First-principles data

At the r²SCAN level, Ge substituting for As (8-fold site) in CaRh4As3 [P4/mmm] (1 in 12) shows a substitutional energy of -0.28 eV.

According to HSE03, the (110) surface of MgSc2Ir [P4/mmm] (13.2 Å film) (remark: doubtful: it includes the strain energy of another functional's geometry) has a surface formation energy of 1.12 J m⁻².

According to vdW-DF2, the (11-20) surface of Cd2In2O5 [R3m] (5.3 Å film) has a computed E_g (direct) of 0.480 eV.

According to r2SCAN+SOC, a substitutional Au impurity at the Ag site (4-fold site) in Sr₂Ag₃ZnAl₄ [C222, #21] (1 out of 9) has a density of states within about 0.4 eV of the Fermi energy of 0.429 states/eV per atom.

At the GGA-PBEsol level, a substitutional P impurity at the N site in Ca₄Sn₂N [I4₁/amd, #141] (1 out of 4) shows a density of states within about 0.4 eV of the Fermi energy of 0.485 states/eV per atom.

According to vdW-DF-C09, a neutral As-site vacancy (site 2 of 4) in ordered In₀.₅Ga₀.₅P₀.₅As₀.₅ [R3m, #160] (calculated in a cell of 48 atoms) (remark: doubtful: the moment doesn't fit the electron count, so bands are partly filled on this k-mesh) has a net spin magnetic moment per cell of 0.750 μ_B and a largest local magnetic moment (spin contribution) of 0.137 μ_B.

At the BEEF-vdW level, the MnAu₄Ag(101) surface [P4/mmm, #123] (9.4 Å thick film) (remark: not the ground state) shows a work function of 4.91 eV.

At the PET-OMat-S (machine-learned potential) level, the ThAu₂In(110) surface [Fm3̄m, #225] (10.0 Å thick film) shows a surface formation energy of 0.92 J m⁻².

At the optPBE-vdW level, a neutral N-site vacancy (next to 6 Nb) in TaNb₇N₅ [Amm2, #38] (calculated in a cell of 26 atoms) shows a density of states within about 0.4 eV of the Fermi energy of 0.630 states/eV per atom.

At the HSE level, Zr₆NbRh₅ [Immm, #71] (remark: doubtful: it includes the strain energy of another functional's geometry) shows a heat of formation of -0.79 eV per atom.

According to r²SCAN, the SrPdNiSb₂(100) surface [P4/nmm, #129] (6.8 Å thick film) has a surface formation energy of 0.78 J m⁻².

According to GGA-PBEsol, the (100) surface of InAlSe2 [C2/c] (12.0 Å film) has a conduction band minimum below the vacuum level of 5.11 eV.

At the PBEsol+SOC level, a (110)-oriented film of iron monosilicide (FeSi) (t ≈ 14 Å, outermost Fe atoms replaced with Mn) shows a density of states within about 0.2 eV of the Fermi energy of 0.479 states/eV per atom, a largest local magnetic moment (spin contribution) of 1.425 μ_B and a maximum absolute local orbital moment of 0.027 μ_B.

According to GGA-PBEsol, Zn substituting for Ag in NaAgIn2Te4 [I-4] (1 in 4) has a substitutional energy of 0.17 eV.

At the HISS level, the (10-11) surface of BaCa2P2 [P-3m1] (7.2 Å film) shows a computed bandgap of 2.50 eV.

According to OFR2, the Sr₂CdO₃(100) surface [Immm, #71] (10.6 Å thick film) (remark: doubtful: it includes the strain energy of another functional's geometry) has a surface formation energy of 1.32 J m⁻².

At the PET-OMAD-S (machine-learned potential) level, a substitutional B impurity at the C site (site 4 of 4) in ordered Ta₀.₈₇₅Nb₀.₁₂₅C [P2/m, #10] (1 out of 16) shows a substitutional energy of 0.12 eV.

At the rev-vdW-DF2 level, La₂WN₄ [Fddd, #70] (remark: doubtful: it includes the strain energy of another functional's geometry) shows a heat of formation of -1.40 eV per atom.

At the PBEsol+DMFT level, the (100) surface of Ba2CuN2 [I4/mmm] (8.0 Å film) shows a largest screened d-shell local moment in the paramagnetic phase of 0.009 μ_B, a highest instantaneous on-site magnetic moment of the d electrons of 0.394 μ_B and an effective mass enhancement of 1.000.

At the SOGGA level, the Ru₃PtNi₂(100) surface [Pmma, #51] (3.7 Å thick film) (remark: doubtful: it includes the strain energy of another functional's geometry) shows a surface formation energy of 2.86 J m⁻².

At the GGA-PBEsol level, NbMnRuIr [F-43m] shows a density of states within about 0.2 eV of the Fermi energy of 0.409 states/eV per atom, a Fermi velocity averaged over the Fermi surface of 4.041 10⁵ m/s, a spin polarization near the Fermi level of 29.31 %, a G_VRH of 95.17 GPa, a Hill Young's modulus E_H of 252.8 GPa and an elastic constant C11 of 323.4 GPa.

At the HSE level, CaPdAg [Imma] shows a computed bandgap of 0.00 eV.

At the GGA-PBEsol level, a substitutional Ga impurity at the Mg site (site 2 of 2) in beta-magnesium molybdate (25% Ga doping) (remark: doubtful: differences from other cells or methods may come from unequal k-meshes, smearings or other settings) shows a largest local magnetic moment (spin contribution) of 0.141 μ_B.

According to r²SCAN, a substitutional Ge impurity at the Si site (8-fold site) in Ru₅Si₃ [Pbam, #55] (1 out of 12) has an a-axis lattice constant of 5.252 Å, a cell length b of 9.805 Å, a c of 4.023 Å, an avg. dopant–NN distance (8 neighbors) of 2.495 Å and a ΔV/V (per-atom volumes) of 0.686 %.